In4PAs3 (Pmm2) by PET-OMat-S (machine-learned potential) → formation energy per atom -0.23 eV atom⁻¹